Calculated properties

| compound | symmetry | system | method | result |
|---|---|---|---|---|
| rock-salt InN | Fm$\bar{3}$m | -0.8% biaxial strain in the (001) plane | GFN1-xTB (tight binding) | min. optical phonon freq. at Γ (imag. as negative) 244.5 1/cm |
| Sn$_{2}$AuCo | P$\bar{3}$m1 | - | PBEsol | min. optical phonon freq. at Γ (imag. as negative) 99.99 1/cm |
| CrCaBr$_{6}$ | R$\bar{3}$ | - | HSE06 | min. optical phonon freq. at Γ (imag. as negative) 43.61 1/cm |
| AlFeRuTa | F$\bar{4}$3m | - | optB88-vdW | min. optical phonon freq. at Γ (imag. as negative) 182.6 1/cm |
| Mg3Cd2ZnSe6 | P3m1 | - | PBEsol | min. optical phonon freq. at Γ (imag. as negative) 24.14 1/cm |
| Pd8CuAgIn6 | I4/mmm | - | SevenNet-l3i5 (machine-learned potential) | min. optical phonon freq. at Γ (imag. as negative) 26.26 1/cm |
| CsClF6 | R-3m | - | PBEsol | min. optical phonon freq. at Γ (imag. as negative) 34.35 1/cm; strong-absorption onset (α = 10 μm⁻¹) 3.336 eV; reflectance at 589 nm 10.58 %; index of refraction at 589 nm 1.964; absorption index k at 589 nm 0.000 |
| Mg$_{2}$Si | Fm$\bar{3}$m | +2.4% uniaxial strain along [111], other dimensions held | PBEsol | min. optical phonon freq. at Γ (imag. as negative) 249.7 1/cm |
| CoSr$_{2}$O$_{3}$H | Immm | - | SevenNet-l3i5 (machine-learned potential) | min. optical phonon freq. at Γ (imag. as negative) -524.5 1/cm |
| V2WGe2 | P4/mbm | - | PET-OMat-S (machine-learned potential) | min. optical phonon freq. at Γ (imag. as negative) -63.70 1/cm |
| Ga$_{12}$Nb | Im$\bar{3}$ | - | PET-OMat-S (machine-learned potential) | min. optical phonon freq. at Γ (imag. as negative) 51.85 1/cm |
| Bi$_{2}$ZnZr$_{6}$ | P$\bar{6}$2m | - | PET-MAD-S 1.6 (machine-learned potential) | min. optical phonon freq. at Γ (imag. as negative) 80.20 1/cm |
| NiPd2Co | I4/mmm | - | PBEsol | min. optical phonon freq. at Γ (imag. as negative) 140.8 1/cm |
| tetragonal perovskite TiSnO$_{3}$ | - | - | PBEsol | min. optical phonon freq. at Γ (imag. as negative) 72.08 1/cm; average high-frequency dielectric constant 7.096; orientationally averaged refractive index in the long-wavelength limit 2.664; optical birefringence (extraordinary minus ordinary) -0.023 |
| Mo4IrRhNi2 | P4/mmm | - | HSEsol | min. optical phonon freq. at Γ (imag. as negative) 69.36 1/cm |
| W$_{2}$CaSrO$_{8}$ | I$\bar{4}$ | - | PET-MAD-S 1.6 (machine-learned potential) | min. optical phonon freq. at Γ (imag. as negative) 79.66 1/cm |
| TlGeS$_{3}$ | P$\bar{3}$1m | - | rev-vdW-DF2 | min. optical phonon freq. at Γ (imag. as negative) 22.17 1/cm |
| Ba2MgUO6 | Fm-3m | +2% biaxial strain in the (111) plane | PBEsol | min. optical phonon freq. at Γ (imag. as negative) -82.06 1/cm; average high-frequency dielectric constant 4.392; orientationally averaged refractive index in the long-wavelength limit 2.096; optical birefringence (extraordinary minus ordinary) -0.008 |
| TaMoCo2 | P21/m | - | MACE-MPA-0 (machine-learned potential) | min. optical phonon freq. at Γ (imag. as negative) 82.60 1/cm |
| LuLiCl$_{4}$ | I4$_{1}$/a | - | PET-MAD-S 1.6 (machine-learned potential) | min. optical phonon freq. at Γ (imag. as negative) 81.70 1/cm |
| GaZr$_{4}$Si | I422 | - | HSE06 | min. optical phonon freq. at Γ (imag. as negative) 110.5 1/cm |
| Al$_{2}$In | P$\bar{3}$m1 | -2% biaxial strain in the (0001) plane | WC | min. optical phonon freq. at Γ (imag. as negative) 41.30 1/cm |
| Co4CuIn | F-43m | - | MACE-MPA-0 (machine-learned potential) | min. optical phonon freq. at Γ (imag. as negative) 88.74 1/cm |
| GaNbHf$_{2}$ | Cmcm | - | PBEsol | min. optical phonon freq. at Γ (imag. as negative) 80.22 1/cm |
| GaHf$_{4}$GeC$_{2}$ | P$\bar{6}$m2 | - | PBEsol | min. optical phonon freq. at Γ (imag. as negative) 56.30 1/cm |
| MgCa$_{2}$O$_{3}$ | P$\bar{3}$m1 | - | MACE-MPA-0 (machine-learned potential) | min. optical phonon freq. at Γ (imag. as negative) 156.3 1/cm |
| Sn$_{2}$ScLa$_{2}$ | Immm | - | SevenNet-l3i5 (machine-learned potential) | min. optical phonon freq. at Γ (imag. as negative) 46.27 1/cm |
| LiTiHf2O6 | I4/m | - | SevenNet-0 (machine-learned potential) | min. optical phonon freq. at Γ (imag. as negative) -301.7 1/cm |
| Pt$_{4}$MnNb$_{5}$ | P4/mmm | - | PET-OMat-S (machine-learned potential) | min. optical phonon freq. at Γ (imag. as negative) 32.00 1/cm |
| Cu$_{3}$BeO$_{4}$ | P$\bar{4}$3m | - | PBEsol | min. optical phonon freq. at Γ (imag. as negative) 55.43 1/cm |
| PbHgSe2 | Pnma | - | PET-OMAD-S (machine-learned potential) | min. optical phonon freq. at Γ (imag. as negative) 18.62 1/cm |
| GaSc$_{3}$O | Pmmm | - | MACE-MPA-0 (machine-learned potential) | min. optical phonon freq. at Γ (imag. as negative) 106.7 1/cm |